harmonic transition-state theory on r²SCAN+rVV10//rev-vdW-DF2 run on surface reaction MoO2Br2_ads → MoOBr2_ads + O_ads on Mo(110) with 10.7 × 10¹⁴ cm⁻² of preadsorbed NH, 1.12 nm² cell (remark: the same calculation in rev-vdW-DF2 missed its lab check on clean surfaces' barriers; the layer rearranges into a higher form than its reference, and a lower one may exist; the barrier may be far too high, as the path may not begin at the reactant's lowest pose; may be too fast, as any rise to the separated fragments isn't counted) finished: lg(k_fwd/s⁻¹) at 200 °C = 0.4, lg(k_fwd/s⁻¹) at 300 °C = 2.5, lg(k_fwd/s⁻¹) at 400 °C = 4.0
harmonic transition-state theory on rev-vdW-DF2 run on H-elimination step cyclo[C(CHCH2)CH(O)CHCHCH]* → cyclo[C(CHCH)CH(O)CHCHCH]* + H* on an Rh(100) slab (remark: this method missed its lab check on barriers) finished: lg(k_fwd/s⁻¹) at 200 °C = 8.6, lg(k_fwd/s⁻¹) at 300 °C = 9.4, lg(k_fwd/s⁻¹) at 400 °C = 9.9, log10 of the backward rate constant in site⁻¹ s⁻¹ at 300 °C and unit coverages = 8.3
harmonic transition-state theory on RPBE//rev-vdW-DF2 run on the reaction CO* → C* + O* on Ir(111) precovered with 7.8 CO per nm², 1.03 nm² cell (remark: the layer rearranges into a higher form than its reference, and a lower one may exist) finished: lg(k_fwd/s⁻¹) at 200 °C = -25.8, lg(k_fwd/s⁻¹) at 300 °C = -19.2, lg(k_fwd/s⁻¹) at 400 °C = -14.5, log10 of the backward rate constant in site⁻¹ s⁻¹ at 300 °C and unit coverages = -2.7, log10(s_r) at 300 °C, with s_r the reactive sticking coefficient without blocking by the layer = -27.5
harmonic transition-state theory on optB88-vdW//rev-vdW-DF2 run on formation of Ru(CO)4* and CO* from Ru(CO)5* on ruthenium (0001) precovered with NH at an areal density of 7.5 × 10¹⁴ cm⁻², 1.59 nm² cell (remark: the same calculation in rev-vdW-DF2 missed its lab check on clean surfaces' barriers; a ligand is bound by another atom than usual; an adsorbed state may be short-lived; it may split as it lands; the layer has a lower arrangement that the search missed; may be too fast, as any rise to the separated fragments isn't counted) finished: lg(k_fwd/s⁻¹) at 200 °C = 12.4, lg(k_fwd/s⁻¹) at 300 °C = 12.5, lg(k_fwd/s⁻¹) at 400 °C = 12.6
harmonic transition-state theory on optB88-vdW//rev-vdW-DF2 run on reaction Co(acac)3* → Co(acac)2* + acac* on Co/Si-terminated CoSi2(110), acac: acetylacetonate (remark: the same calculation in rev-vdW-DF2 missed its lab check on barriers; DFT didn't follow the whole path) finished: lg(k_fwd/s⁻¹) at 200 °C = 7.5, lg(k_fwd/s⁻¹) at 300 °C = 8.7, lg(k_fwd/s⁻¹) at 400 °C = 9.6, log10 of the backward rate constant in site⁻¹ s⁻¹ at 300 °C and unit coverages = -9.8, reactive sticking coefficient at 300 °C (log10) = 0.0
harmonic transition-state theory on r²SCAN+rVV10//rev-vdW-DF2 run on reaction Al(N(CH3)2)(acac)* → Al(N(CH3)2)* + acac* on Al-terminated NiAl(100), acac: acetylacetonate (remark: the same calculation in rev-vdW-DF2 missed its lab check on barriers) finished: lg(k_fwd/s⁻¹) at 200 °C = 1.0, lg(k_fwd/s⁻¹) at 300 °C = 3.3, lg(k_fwd/s⁻¹) at 400 °C = 4.9, log10 of the backward rate constant in site⁻¹ s⁻¹ at 300 °C and unit coverages = 5.8